Simulation summary

Formula  Symmetry  Functional  Formation energy [eV per atom]
InSb2S4Cl  C2/m  r2SCAN+rVV10  -0.59